## LaPdPtGe2 [P4/nmm]
r²SCAN results
elastic constant C11: 202 GPa
elastic constant C12: 71.1 GPa
elastic constant C13: 109 GPa
elastic constant C33: 177 GPa
elastic constant C44: 53.2 GPa
elastic constant C66: 32.3 GPa

## SrMgPt2Ge2 [P-3m1]
r²SCAN results
elastic constant C11: 181 GPa
elastic constant C12: 90.4 GPa
elastic constant C13: 48.7 GPa
elastic constant C33: 114 GPa
elastic constant C44: 29.1 GPa
elastic constant C14: 9.2 GPa

## KGdP4O12 [P21]
r²SCAN results
elastic constant C11: 99.5 GPa
elastic constant C12: 19.0 GPa
elastic constant C13: 37.2 GPa
elastic constant C22: 97.0 GPa
elastic constant C23: 32.9 GPa
elastic constant C33: 110 GPa

## La4Ga2O9 [P21/c]
r²SCAN results
elastic constant C11: 190 GPa
elastic constant C12: 89.1 GPa
elastic constant C13: 79.1 GPa
elastic constant C22: 199 GPa
elastic constant C23: 85.2 GPa
elastic constant C33: 156 GPa

## Hf4InGeC2 [P-6m2]
r²SCAN results
elastic constant C11: 291 GPa
elastic constant C12: 79.5 GPa
elastic constant C13: 82.9 GPa
elastic constant C33: 279 GPa
elastic constant C44: 102 GPa

## BaGeSe2 [Pmc21]
r2SCAN+rVV10 results
elastic constant C44: 20.7 GPa
elastic constant C55: 26.0 GPa
elastic constant C66: 34.3 GPa

## Ba2CaPt4Zn3 [P-4m2]
r²SCAN results
elastic constant C11: 94.8 GPa
elastic constant C12: 39.5 GPa
elastic constant C13: 67.7 GPa
elastic constant C33: 107 GPa
elastic constant C44: 21.2 GPa
elastic constant C66: 6.2 GPa

## La2Ga2Sn [Cmcm]
r²SCAN results
elastic constant C11: 115 GPa
elastic constant C12: 32.3 GPa
elastic constant C13: 43.5 GPa
elastic constant C22: 141 GPa
elastic constant C23: 36.3 GPa
elastic constant C33: 97.8 GPa

## LaYbS3 [Cmcm]
r²SCAN results
elastic constant C11: 148 GPa
elastic constant C12: 42.6 GPa
elastic constant C13: 42.1 GPa
elastic constant C22: 92.8 GPa
elastic constant C23: 66.0 GPa
elastic constant C33: 122 GPa

## PbGa2O4 [Ama2]
r²SCAN results
elastic constant C11: 113 GPa
elastic constant C12: 41.5 GPa
elastic constant C13: 37.2 GPa
elastic constant C22: 105 GPa
elastic constant C23: 43.7 GPa
elastic constant C33: 142 GPa

## zirconium pyroarsenate (ZrAs2O7) [C2/c]
r²SCAN results
elastic constant C11: 162 GPa
elastic constant C12: 40.4 GPa
elastic constant C13: 66.9 GPa
elastic constant C22: 108 GPa
elastic constant C23: 61.9 GPa
elastic constant C33: 161 GPa

## C24H28Nd2O26 [P-1]
r2SCAN+rVV10 results
elastic constant C24: 1.1 GPa
elastic constant C25: -3.3 GPa
elastic constant C26: -5.2 GPa
elastic constant C34: 6.1 GPa
elastic constant C35: -20.8 GPa
elastic constant C36: -10.9 GPa